First-principles data

| formula | space group | method | volume [Å³ per atom] |
|---|---|---|---|
| ordered AlAs0.5Sb0.5 | P3m1 | LDA | 25 |